Calculated properties

According to HSE06 hybrid DFT, Hf-site Sc complexed with Zr-site Al in ordered Hf₀.₅Zr₀.₅O₂ in Pc (polar orthorhombic phase, Hf and Zr in alternate (001) planes, charge -1, spin 1/2, about C1 symmetry, nucleus: O with 2 Zr at 2.01 to 2.26 Å and 1 Hf at 2.13 Å, 2.63 Å from the atom with the most spin) (remark: this charge is never the stable one) has an integrated p spin density inside the atomic PAW sphere of 0.052 electrons.